Calculated properties

tetragonal BeCu2SiTe4 in I-42m, tetragonal, Se substitutional on Te, 1 in 16 | HSE06 (remark: doubtful: it includes the strain energy of another functional's geometry) | substitution energy E_sub -0.37 eV
cubic Rh6Al2B in Fm-3m, cubic, Sn substitutional on Al, 1 in 8 | r2SCAN (remark: doubtful) | substitution energy E_sub 0.59 eV
orthorhombic ScIn2AlN4 in Amm2, orthorhombic, Hf substitutional on Sc, 1 in 4 | HSE06 (remark: doubtful: it includes the strain energy of another functional's geometry) | substitution energy E_sub 0.72 eV
rhombohedral HfTa3C3 in R3m, rhombohedral, W substitutional on Ta (site 3 of 3), 1 in 12 | BEEF-vdW (remark: doubtful: it includes the strain energy of another functional's geometry) | substitution energy E_sub 0.56 eV
orthorhombic PbCd3Se3Te in Pmm2, orthorhombic, I substitutional on Te, 1 in 4 | LDA (remark: doubtful: it includes the strain energy of another functional's geometry) | substitution energy E_sub 0.48 eV
hexagonal Mg2Ga in P-62m, hexagonal, Cd substitutional on Mg (next to 6 Ga and 6 Mg), 1 in 24 | WC (remark: doubtful: it includes the strain energy of another functional's geometry) | substitution energy E_sub -0.07 eV
monoclinic wolframite-type CuWO4, Zn substitutional on W, 1 in 4 | r2SCAN+rVV10 (remark: not the ground state; doubtful: it includes the strain energy of another functional's geometry) | substitution energy E_sub 8.40 eV
In3S4 in I41/amd, Ga substituting for In (6-fold site), 1 in 12 | SCAN+rVV10 (remark: doubtful: it includes the strain energy of another functional's geometry) | substitution energy E_sub 0.23 eV
orthorhombic Nb2TiVO8 in Imm2, orthorhombic, S substitutional on O (site 1 of 4), 1 in 24 | HSE06 (remark: doubtful: it includes the strain energy of another functional's geometry) | substitution energy E_sub 3.97 eV
monoclinic Sr2AuZn5 in P21/m, monoclinic, Pd substitutional on Au, 1 in 4 | PET-MAD-S 1.6 (machine-learned potential) | substitution energy E_sub 0.25 eV
tetragonal Ba4SrAu2O8 in I4/mmm, tetragonal, Na substitutional on Ba, 1 in 12 | SevenNet-l3i5 (machine-learned potential) | substitution energy E_sub 2.50 eV
Y2CoNiB2N2 in P-4m2, Cd substituting for Co, 1 in 4 | HSE06 | substitution energy E_sub 2.10 eV